At the RPBE level, the Σ5 (310)[001] symmetric tilt grain boundary in fluorite CoSi2 with Ta at the Si site (1.12 solute atoms per nm²) (remark: not checked against measurements; a lower structure may exist) shows a ΔE_seg, most stable site, referenced to the like site in bulk CoSi2 (negative for binding) of -1.03 eV.